Simulation summary

Task: estimate the DFT-LDA result for the (11-20) surface plane of hexagonal NbB2 (6.2 Å slab) (remark: doubtful: it includes the strain energy of another functional's geometry).
Answer: E_surf 3.21 J m-2

Task: estimate the DFT (PBE) result for the (11-20) surface plane of rhombohedral AuInSn in #166 (9.3 Å slab) (remark: doubtful: it includes the strain energy of another functional's geometry).
Answer: E_surf 0.45 J m-2

Task: estimate the DFT (PBEsol) result for the (010) surface plane of monoclinic MgSb2 in #11 (6.0 Å slab).
Answer: E_surf 0.51 J m-2

Q: What does PET-MAD-S 1.6 (machine-learned potential) give for the (10-10) surface of C14 Mg2Y in P63/mmc (5.2 Å film)?
A: The E_surf is 0.97 J m-2.

Task: estimate the DFT (PBEsol) result for the (100) surface plane of tetragonal TiNbO4 in #119 (3.9 Å slab).
Answer: E_surf 0.61 J m-2

Task: estimate the DFT (PBE) result for the (11-20) surface plane of rhombohedral CsKBr2 in #166 (5.0 Å slab).
Answer: E_surf 0.15 J m-2

Q: What does vdW-DF2 give for the (100) surface plane of orthorhombic TiNiSi2 in #31 (5.7 Å slab) (remark: doubtful: it includes the strain energy of another functional's geometry)?
A: The E_surf is 1.00 J m-2.

Experimentally, the (110) surface of GaP (F-43m) has a surface energy of 1.9 J/m² (zinc-blende, (110) face).
Q: What does DFT (PBEsol) give for the (110) surface of zinc-blende GaP in F-43m (7.8 Å film) (remark: doubtful: it includes the strain energy of another functional's geometry)?
A: The E_surf is 0.89 J m-2.

Task: estimate the DFT-LDA result for the (11-20) surface plane of rhombohedral RuIrSi4 in #166 (4.0 Å slab) (remark: doubtful: it includes the strain energy of another functional's geometry).
Answer: E_surf 1.64 J m-2

Task: estimate the revPBE+D3 result for the (11-20) surface plane of rhombohedral Cd2Zn3S4Te in #160 (4.1 Å slab) (remark: doubtful: it includes the strain energy of another functional's geometry).
Answer: E_surf 0.46 J m-2

Task: estimate the DFT (PBE) result for the (11-20) surface of BaS in P63/mmc (4.4 Å film) (remark: doubtful: it includes the strain energy of another functional's geometry).
Answer: E_surf 0.46 J m-2

Q: What does SevenNet-0 (machine-learned potential) give for the (100) surface plane of monoclinic CoNiGeSi in #4 (4.6 Å slab)?
A: The E_surf is 0.94 J m-2.

Q: What does PBEsol+D3(BJ) give for the (001) surface plane of tetragonal Cu2S (5.2 Å slab) (remark: doubtful: it includes the strain energy of another functional's geometry)?
A: The E_surf is 1.10 J m-2.

Q: What does DFT (PBE) give for the (11-20) surface plane of trigonal MgZnO2 in #156 (9.8 Å slab) (remark: doubtful: it includes the strain energy of another functional's geometry)?
A: The E_surf is 1.32 J m-2.

Q: What does PET-OMAD-S (machine-learned potential) give for the (010) surface of Al6As3SbP2 in Cm (12.1 Å film)?
A: The E_surf is 0.89 J m-2.

Q: What does r2SCAN meta-GGA give for the (0001) surface of corundum-type In2O3 in R-3c (9.7 Å film) (remark: doubtful: it includes the strain energy of another functional's geometry)?
A: The E_surf is 1.38 J m-2.

Task: estimate the MACE-MPA-0 (machine-learned potential) result for the (11-20) surface of K4ZnCSe in R3m (11.1 Å film).
Answer: E_surf 0.18 J m-2

Q: What does DFT (PBE) give for the (11-20) surface of Sn2SeTe in R-3m (8.7 Å film) (remark: doubtful: it includes the strain energy of another functional's geometry)?
A: The E_surf is 0.19 J m-2.

Q: What does LAK give for the (11-20) surface plane of rhombohedral Ga3Al2Sb5 in #160 (8.7 Å slab) (remark: doubtful: it includes the strain energy of another functional's geometry)?
A: The E_surf is 0.58 J m-2.

Task: estimate the DFT (PBE) result for the (11-20) surface of MgPb in R-3m (8.9 Å film).
Answer: E_surf 0.50 J m-2

Task: estimate the DFT (PBEsol) result for the (11-20) surface plane of hexagonal K2CdZnBi2 in #187 (7.2 Å slab).
Answer: E_surf 0.38 J m-2

Task: estimate the r2SCAN meta-GGA result for the (10-10) surface plane of rhombohedral Nb2CN in #166 (4.5 Å slab) (remark: doubtful: it includes the strain energy of another functional's geometry).
Answer: E_surf 2.84 J m-2

Task: estimate the DFT (PBEsol) result for the (111) surface plane of B32 LiZn (7.0 Å slab).
Answer: E_surf 0.92 J m-2

Q: What does DFT (PBEsol) give for the (10-10) surface plane of hexagonal TiPdGe in #189 (9.5 Å slab)?
A: The E_surf is 2.04 J m-2.